Crystal; Symmetry; Theory; net magnetization [μ_B/atom]
NiPdSi; P-62m; r2SCAN; 0.0